Computed values

formula; case; method; remark; ²H QCC (C_Q) [MHz]; asymmetry parameter η of the electric field gradient tensor
amorphous InGaZnO4; "H atom (of a hydroxyl; nearest O at 0.992 and 1.58 Å; its O has Zn at 1.93 Å (which has 4 O), Ga at 1.96 Å (6 O)) at interstitial H (charge -1; as a hydroxyl; nearest metals Zn at 2.2 Å, Ga at 2.2 Å, Ga at 2.6 Å, Zn at 2.8 Å and In at 3.1 Å)"; HSE06 on r²SCAN geometries; "such values missed their lab check, which had only other elements; a learned potential made the glass; metals trap two of the electrons, and in HSE06 such forms are almost never as stable as charge +1; includes a lasting rearrangement of the glass"; 0.203; 0.13